Simulation summary

Crystal	System	Method	Remark	Result
H_i near the interface of Al0.5Ga0.5N grown pseudomorphically on GaN(0001)	z = 5.1 Å into the GaN from interface 2, GaN N face (000-1) against Al0.5Ga0.5N, coordination 1 N (q = +1) and 3 Ga (q = -1)	HSE	one site in one model	net spin magnetic moment in charge state -1 0.00 Bohr magnetons; d(H–Ga), shortest bond of the H atom, q = -1 1.831 Å; IAO partial charge on H (charge state -1) -0.25 e
interstitial H near the interface of Al2O3 on As-terminated GaAs(001)	8.8 Å into the GaAs from interface 1, the upper As-terminated (001) face of GaAs against Al2O3, bonded to 1 As + 1 Ga at charge +1, bonded to 1 Ga at charge -1	HSE	one site in one model	net spin magnetic moment in charge state 0 1 Bohr magnetons; d(H–Ga), shortest bond of the H atom, q = 0 1.671 Å; IAO partial charge on H (charge state 0) -0.07 e; largest local magnetic moment by Hirshfeld analysis, on As, charge state 0 0.33 Bohr magnetons